According to PBE, a Ge_B center in KBBF (KBe2BO3F2) [R32, rhombohedral] (1/4 substitution) has a net spin moment of the cell of 1 μB. According to r2SCAN, the (10-10) surface of Mg3SSe2 [P-3m1] (6.6 Å film) has a theoretical smallest direct gap of 1.258 eV. At the rSCAN level, a (110)-oriented surface of ordered Sc0.5In0.5N [P4/mmm, tetragonal] (film thickness 4.6 Å) shows an ionization potential of 3.95 eV. At the HSE06@PBE level, a (010)-oriented surface of Na2ZnGeO4 [C2/m, monoclinic] (film thickness 4.5 Å) shows an electron affinity of 2.99 eV. At the PBEsol level, HfZr2NbO8 [Cmm2] (remark: doubtful) shows a density of states within about 0.4 eV of the Fermi level of 0.350 states/eV per atom. At the r2SCAN level, a (101)-oriented surface of tetragonal TlSe (film thickness 10.8 Å) shows an electron affinity of 4.18 eV. According to r2SCAN, a Ga_Zn center (next to 3 Sn and 7 Zn) in Zn3Sn [Pmmn, orthorhombic] (x_Ga = 4.17%) (remark: doubtful: the cells may differ in a second way, such as a distortion that only some of them made, so their differences needn't come from the stated change) has a density of states within about 0.4 eV of the Fermi level of 0.320 states/eV per atom. At the PBE+D3(BJ) level, a sheet of ScSbSeTe2 [R3m] (2 layers) shows a mean distance to the nearest neighbour of 2.880 Å, a height between the outermost atoms of 16.77 Å and a mean spacing of the layers of 9.870 Å. At the MACE-MPA-0 (machine-learned potential) level, a (010)-oriented surface of ScMnAu4 [C2/m, monoclinic] (film thickness 5.4 Å) shows a surface energy of 1.24 J/m². According to r2SCAN, a Vac_Mg^{×} center in ordered Mg0.25Zn0.75O [P3m1, trigonal] (relative to the pure elements, supercell of 32 atoms) (remark: doubtful: it includes the strain energy of another functional's geometry) has a defect formation energy of 8.83 eV. According to PBEsol, a (10-11)-oriented surface of NbCo6Ge6 [P6/mmm, hexagonal] (film thickness 7.5 Å) has a density of states within about 0.2 eV of the Fermi level of 0.782 states/eV per atom. At the PBE level, ordered CdSe0.5Te0.5 [P3m1, trigonal] shows a lattice constant a of 4.518 Å, a lattice constant c of 7.395 Å, a density of 5.481 g/cm³, a mean distance to the nearest neighbour of 2.725 Å and a shortest distance between two atoms of 2.679 Å. At the PBE level, a (0001)-oriented surface of β-Si3N4 (film thickness 7.3 Å) shows a theoretical band gap of 1.86 eV. Measurements on bulk Si3N4 (amorphous) find a band gap of 5.0 eV (298 K). At the SevenNet-0 (machine-learned potential) level, a Sn_Zn^{×} center in ZnSnO3 [R32, rhombohedral] (relative to the pure elements, supercell of 40 atoms) shows a defect formation energy of 0.97 eV. According to PBE, the (001) surface of NbWMo [Cmcm] (11.4 Å film) has a surface energy of 2.79 J/m². At the LDA level, a Si_Cu^{×} center in Cu2CoSiS4 [I-42m, tetragonal] (calculated in a cell of 32 atoms) (remark: not the ground state) shows a density of states within about 0.4 eV of the Fermi level of 0.453 states/eV per atom, a spin polarisation near the Fermi level of -91.00 %, a net spin moment of the cell of 8.992 μB and a largest spin moment on one atom of 1.851 μB.